Simulation summary

H_i in a-Ga-Zn-O (Ga:Zn = 1:5), charge +1, as a hydroxyl whose O is bonded to Ga at 1.93 Å, Zn at 2.13 Å, Zn at 2.19 Å, with the next O 1.83 Å from H by DFT-r2SCAN (remark: a learned potential made the glass; this method's wavenumbers just missed their lab check) => harmonic O-H stretch wavenumber 3216 cm-1, O-H bond length 0.993 Å, Bader charge of H 0.62 e
detachment of acac from SiH3 in SiH3OC(CH3)(CHC(CH3)(O))* on Ni(111), with both fragments remaining adsorbed, acac: acetylacetonate by harmonic transition-state theory on rev-vdW-DF2 (remark: this method missed its lab check on barriers; a lower, chelated state may have been missed; the path may rise further; it probably has a faster way to split; only an estimate, as no saddle converged) => log10 of the forward rate constant in s⁻¹ (200 °C) 10.1, log10 of the forward rate constant in s⁻¹ (300 °C) 10.4, log10 of the forward rate constant in s⁻¹ (400 °C) 10.6
intermediate minimum on the potential energy surface for the gas-phase ligand exchange Ni(CH2CHCH2)2 + AlH3 → NiH(CH2CHCH2) + AlH2(CH2CHCH2), singlet, with both the old and the new bonds by r2SCAN-D4//ωB97X-D3(BJ) (remark: not checked against measurements) => enthalpy at 298 K relative to the separated reactants -107.5 kJ/mol
Si(100)-(2×1):H,NH2 (one of each per dimer, NH2 at the same end of every dimer in a row), band of the scissor of NH2 bonded to Si (3 modes per cell) at the reacting site before the step N-H* + SiMe3(NMe2) → N-SiMe3* + HNMe2, 1.2 nm² cell by r2SCAN+rVV10 => harmonic wavenumber (intensity-weighted mean) 1567 cm-1, harmonic wavenumber with D in place of H 1161 cm-1
two-atom system of uncharged Cl and Pd in free space, lowest electronic state found, head-on collision, by centre-of-mass energy by scalar-relativistic MP2 (remark: not checked against measurements) => distance of closest approach (at 1 eV) 1.712 Å, distance of closest approach (at 3 eV) 1.630 Å, distance of closest approach (at 10 eV) 1.466 Å, distance of closest approach (at 30 eV) 1.261 Å, distance of closest approach (at 100 eV) 1.011 Å, distance of closest approach (at 300 eV) 0.796 Å
interstitial hydrogen in amorphous indium gallium zinc oxide (In:Ga:Zn = 4:1:1), charge -1, with H bonded to In at 1.88 Å, In at 1.99 Å, and 2.69 Å from the nearest O by DFT-r2SCAN (remark: a learned potential made the glass; this method's wavenumbers just missed their lab check) => highest harmonic wavenumber of H 1404 cm-1, Bader charge of H -0.44 e
Ta (Im-3m), in compression along [100], other stresses relaxed by DFT-r2SCAN => distance between the Ta-Ta neighbours that the load stretches most (at 6% compressive strain) 3.392 Å, distance between the Ta-Ta neighbours that the load stretches most (at 6.2% compressive strain) 3.397 Å, distance between the Ta-Ta neighbours that the load stretches most (at 6.5% compressive strain) 3.403 Å, distance between the Ta-Ta neighbours that the load stretches most (at 7% compressive strain) 3.414 Å, distance between the Ta-Ta neighbours that the load stretches most (at 8% compressive strain) 3.433 Å, distance between the Ta-Ta neighbours that the load stretches most (at 10% compressive strain) 3.471 Å
amorphous InGaZnO4 slab with an areal density of 6.9 OH per nm², etch step *In + *OH + HF(g) + NH3(g) → *In-F + H2O(g) + NH3(g) (HF turning OH into H2O, with NH3 as the proton's relay, with its F going to In), 1.16 nm² cell by r2SCAN+rVV10 (remark: not checked against measurements; a barrierless path may exist; a better way to the gas may need less; a higher saddle may lie on the way; one patch of a glass that a learned potential made; other bonds change too; the saddle covers only a later part of the step; the surface is metastable, as it has a lower form) => overall barrier (largest rise from any state to a later one, desorption included) 1.63 eV